When cubic KNbO3 is calculated with HSE06+BSE, the reflectance at 589 nm is 20.42 % and the refractive index at 589 nm is 2.649. In the lab, KNbO3 (Amm2) shows a refractive index of 2.3.

When HfB12 [Fm-3m, no. 225] is calculated with SCAN+rVV10, the reflectance at 589 nm is 27.35 %, the refractive index at 589 nm is 1.288, the extinction coefficient at 589 nm is 1.363, the refractive index at 193 nm is 2.212 and the extinction coefficient at 193 nm is 1.614.

We ran PBEsol on ZrAg5 [P4/mmm, no. 123] and found that its reflectance at 589 nm is 73.82 %, its refractive index at 589 nm is 1.403, its extinction coefficient at 589 nm is 3.957 and its extinction coefficient at 193 nm is 1.522.

When TeO2Br2 [P4/mmm, no. 123] is calculated with rev-vdW-DF2, the reflectance at 589 nm is 17.94 %, the refractive index at 589 nm is 1.876, the extinction coefficient at 589 nm is 0.934, the refractive index at 193 nm is 1.720 and the extinction coefficient at 193 nm is 0.794.

We ran PBEsol on ordered Cu3Si0.5Ge0.5 [Pmm2, no. 25] (ε = -3% along [100], all other strain components zero) and found that its reflectance at 589 nm is 50.27 %, its refractive index at 589 nm is 2.950, its extinction coefficient at 589 nm is 2.851, its refractive index at 193 nm is 1.417 and its extinction coefficient at 193 nm is 2.076.

When TaCu5 [P-62m, no. 189] is calculated with PBEsol, the reflectance at 589 nm is 53.69 %, the refractive index at 589 nm is 3.491, the extinction coefficient at 589 nm is 3.160 and the extinction coefficient at 193 nm is 1.742.

When Sc3As2Se [P-3m1, no. 164] (ε_[11-20] = +1.5%, uniaxial) is calculated with r²SCAN, the reflectance at 589 nm is 32.85 %, the refractive index at 589 nm is 3.107, the extinction coefficient at 589 nm is 1.282, the refractive index at 193 nm is 1.864 and the extinction coefficient at 193 nm is 1.840.

When Nb5Ta4Co [P4/mmm, no. 123] is calculated with PBEsol, the reflectance at 589 nm is 62.70 %, the refractive index at 589 nm is 2.545, the extinction coefficient at 589 nm is 3.837, the refractive index at 193 nm is 0.999 and the extinction coefficient at 193 nm is 2.997.

We ran r²SCAN on RbCd4Bi3 [P4/mmm, no. 123] and found that its reflectance at 589 nm is 50.59 %, its refractive index at 589 nm is 4.060, its extinction coefficient at 589 nm is 2.695, its refractive index at 193 nm is 0.555 and its extinction coefficient at 193 nm is 1.725.

We ran SG4 on Hf4NbGa3 [I4/mmm, no. 139] (keeping the Ti4NbGa3 lattice) and found that its reflectance at 589 nm is 62.05 %, its refractive index at 589 nm is 4.707, its extinction coefficient at 589 nm is 4.129, its refractive index at 193 nm is 1.478 and its extinction coefficient at 193 nm is 2.259.

We ran PBEsol on LaBiS [P4/nmm] (remark: doubtful) and found that its reflectance at 589 nm is 35.74 %, its refractive index at 589 nm is 2.363 and its extinction coefficient at 589 nm is 1.844.

We ran r²SCAN on Hf2CN [C2/m, no. 12] (remark: doubtful: two programs disagree under PBEsol) and found that its reflectance at 589 nm is 42.41 %, its extinction coefficient at 589 nm is 1.683 and its extinction coefficient at 193 nm is 1.798.